Q: What does the RPA on the volume (on r2SCAN's orbitals) give for wolframite-type GaTaO4 in P2/c?
A: The RPA atomic volume is 10.59 Å^3/atom.

Q: What does the RPA on the volume (on r2SCAN's orbitals) give for monoclinic MgGaF5 in No. 15?
A: The RPA atomic volume is 11.79 Å^3/atom.

Task: estimate the the RPA on the volume (on r2SCAN's orbitals) result for rhombohedral Ti2Ni2Be15 in No. 166.
Answer: RPA atomic volume 9.05 Å^3/atom

Q: What does the RPA on the volume (on r2SCAN's orbitals) give for trigonal YCuI in No. 164?
A: The RPA atomic volume is 27.47 Å^3/atom.